First-principles data

When an ultrathin sheet of monoclinic Pt3Se10Zr2 [C2/m] (layer count 1) is calculated with r²SCAN+rVV10, the formation energy is -0.79 eV/atom.
When monoclinic In2S5 [C2/m] is calculated with LDA (remark: doubtful: it includes the strain energy of another functional's geometry), the formation energy is -0.34 eV/atom.
When tetragonal RhSn2 [I4/mcm] is calculated with PBEsol, the formation energy is -0.46 eV/atom.
We ran PET-OMAD-S (machine-learned potential) on monoclinic C2N2S3Sc8Se [C2/m] and found that its formation energy is -1.70 eV/atom.
When orthorhombic Bi4Cd3Hf4Mg [Amm2] is calculated with r2SCAN, the formation energy is -0.17 eV/atom.
When monoclinic ordered LiBr0.5I0.5 [Cm] is calculated with LDA (remark: doubtful: it includes the strain energy of another functional's geometry), the formation energy is -1.66 eV/atom.
We ran GAM on an ultrathin sheet of orthorhombic CoITe [Pmmn] (layer count 1) (remark: doubtful: it includes the strain energy of another functional's geometry) and found that its formation energy is 0.10 eV/atom.
When Ba3O2 [I41md] is calculated with TM (remark: doubtful: it includes the strain energy of another functional's geometry), the formation energy is -2.04 eV/atom.
We ran r2SCAN on an ultrathin sheet of GaIn3SeTe3 and found that its formation energy is -0.47 eV/atom.
When monoclinic NiPdSi2 [P2_1/m] is calculated with optB86b-vdW (remark: doubtful: it includes the strain energy of another functional's geometry), the formation energy is -0.49 eV/atom.
When monoclinic Ag2HgSeSiTe3 [Cm] is calculated with r2SCAN, the formation energy is -0.18 eV/atom.
We ran PBEsol on trigonal AlCu3Ga2Te6 [P31m] and found that its formation energy is -0.18 eV/atom.
We ran LDA on monoclinic Fe4MnNi2Pt [Cm] (remark: doubtful: it includes the strain energy of another functional's geometry) and found that its formation energy is 0.09 eV/atom.
When orthorhombic Ga2Mg3Pd3 [Cmcm] is calculated with r²SCAN-L (remark: doubtful: it includes the strain energy of another functional's geometry), the formation energy is -0.53 eV/atom.
We ran PBEsol on monoclinic NbSe8TaY2 [C2] and found that its formation energy is -1.11 eV/atom.
We ran OFR2 on MnCoPt6Pd2Ni2 [Pm] (remark: doubtful: it includes the strain energy of another functional's geometry) and found that its formation energy is -0.13 eV/atom.
We ran HSE06 on TlSe-type In0.5Ga0.5Se [I4/mcm] (remark: doubtful: it includes the strain energy of another functional's geometry) and found that its formation energy is -0.61 eV/atom.
We ran vdW-DF-cx on CuBiO3 [Pnma] (remark: doubtful: it includes the strain energy of another functional's geometry) and found that its formation energy is -0.91 eV/atom.
We ran r2SCAN on orthorhombic AlV3 [Cmmm] and found that its formation energy is -0.12 eV/atom.
When orthorhombic AlGe2InO7 [Imma] is calculated with TPSS (remark: doubtful: it includes the strain energy of another functional's geometry), the formation energy is -1.83 eV/atom.
When MgAg3 [P63/mmc] is calculated with PET-OMat-S (machine-learned potential), the formation energy is -0.17 eV/atom.
We ran PBEsol on orthorhombic AgAlBa4Zn2 [Pmm2] and found that its formation energy is -0.16 eV/atom.
When Ba2PtGa [R3m] is calculated with r2SCAN, the formation energy is -0.71 eV/atom.
When hexagonal Al6CoSi2 [P-62m] is calculated with PBEsol, the formation energy is -0.19 eV/atom.